First-principles data

Within PBEsol on HSE06 geometries, C on O's site with added H (charge +5; 5.2 Å into the amorphous InGaZnO4 from the interface; nearest its centre are C at 1.3 Å, H at 1.3 Å and O at 1.5 Å) in a stack of non-crystalline SiO2 layer over a non-crystalline InGaZnO4 underlayer (remark: atoms' shifts narrowly missed their lab check; one small model of the interface; includes a wider rearrangement of the stack; an unsure alignment; atoms move off their sites) is found to have a defect-induced initial-state O 1s CLS of a single atom at 1.5 Å from the centre of the defect of 0.76 eV, a defect-induced initial-state O 1s binding-energy shift for one atom 1.7 Å from the defect center (lower-valued of 2 site types at that distance) of 1.54 eV, an initial-state contribution to the defect-induced O 1s binding-energy shift ΔE_B of an individual atom 1.7 Å from the defect center (algebraically higher of 2 distinct shifts at that distance) of 1.61 eV, a defect-induced initial-state In 3d CLS of a single atom at 2.5 Å from the centre of the defect of 0.80 eV, a defect-induced initial-state O 1s CLS of a single atom at 2.6 Å from the centre of the defect of -0.33 eV and a defect-induced initial-state Zn 2p CLS of a single atom at 2.8 Å from the centre of the defect of -0.11 eV. An O vacancy with added 2 F (charge 0; 0.5 Å into the amorphous HfO2 from the interface; nearest its centre are Hf at 1.3 Å, O at 1.4 Å and F at 1.8 Å) in a stack of non-crystalline HfO2 layer over a non-crystalline SiO2 underlayer was studied in PBEsol on HSE06 geometries (remark: atoms' shifts narrowly missed their lab check; one small model of the interface; includes a wider rearrangement of the stack), where its defect-induced initial-state O 1s CLS of a single atom at 5.8 Å from the centre of the defect equals 0.23 eV. Within PBEsol on HSE06 geometries, an O vacancy (charge +2; 5.7 Å into the amorphous SiO2 from the interface; nearest its centre are Si at 1.6 Å, O at 1.7 Å and O at 2.1 Å) in a stack of orthorhombic Hf0.5Zr0.5O2(100) on amorphous SiO2 (remark: atoms' shifts narrowly missed their lab check; one small model of the interface; the alloy is an ordered stand-in; includes a wider rearrangement of the stack) is found to have a defect-induced initial-state O 1s CLS of a single atom at 3.0 Å from the centre of the defect of 1.30 eV, a defect-induced initial-state Si 2p CLS of a single atom at 3.2 Å from the centre of the defect of 1.53 eV, a defect-induced initial-state O 1s CLS of a single atom at 3.4 Å from the centre of the defect of 0.55 eV, a defect-induced initial-state Si 2p CLS of a single atom at 3.4 Å from the centre of the defect of 0.67 eV, a change in O 1s binding energy on introducing the defect (initial-state model, 2-atom average at 3.5 Å from the defect centre) of 0.46 eV and a defect-induced initial-state Si 2p binding-energy shift for one atom 3.6 Å from the defect center (lower-valued of 2 site types at that distance) of 0.27 eV. Cl on S's site with added H (charge +1; spin moment 1 μB; 0.6 Å into the monolayer MoS2 from the interface; nearest its centre are Cl at 1.4 Å, H at 1.4 Å and O at 1.9 Å) in a stack of amorphous HfO2 on monolayer MoS2 was studied in PBEsol on HSE06+D3(BJ) geometries (remark: atoms' shifts narrowly missed their lab check; one small model of the interface), where its defect-induced initial-state O 1s CLS of a single atom at 1.9 Å from the centre of the defect equals 1.68 eV, its defect-induced initial-state S 2p CLS of a single atom at 2.2 Å from the centre of the defect equals 0.35 eV, its defect-induced initial-state S 2p CLS of a single atom at 2.7 Å from the centre of the defect equals 0.20 eV, its defect-induced initial-state Mo 3d CLS of a single atom at 2.8 Å from the centre of the defect equals 0.27 eV, its defect-induced initial-state Hf 4f CLS of a single atom at 3.1 Å from the centre of the defect equals 0.53 eV and its defect-induced initial-state Mo 3d CLS of a single atom at 3.2 Å from the centre of the defect equals 0.26 eV. Al on Zr's site (3.1 Å into the orthorhombic Hf0.5Zr0.5O2 from the electrode's outer plane that the polarization points away from; nearest its centre are Al at 0.0 Å, O at 1.8 Å and O at 1.8 Å) in a stack of TiN(111)/Hf0.5Zr0.5O2 (orthorhombic)/TiN(111) + 5.6 O/nm² was studied in PBEsol on r2SCAN geometries (remark: atoms' shifts narrowly missed their lab check; one small model of the interface; the oxide has a head-to-head domain wall), where its defect-induced initial-state O 1s CLS of a single atom at 3.2 Å from the centre of the defect equals -0.05 eV, its defect-induced initial-state Ti 2p CLS of a single atom at 3.3 Å from the centre of the defect equals 0.25 eV, its defect-induced initial-state O 1s CLS of a single atom at 3.3 Å from the centre of the defect equals -0.14 eV, its defect-induced initial-state Hf 4f CLS of a single atom at 3.3 Å from the centre of the defect equals 0.01 eV, its defect-induced initial-state Zr 3d CLS of a single atom at 3.4 Å from the centre of the defect equals -0.07 eV and its defect-induced initial-state O 1s binding-energy shift for one atom 3.5 Å from the defect center (lower-valued of 2 site types at that distance) equals -0.08 eV.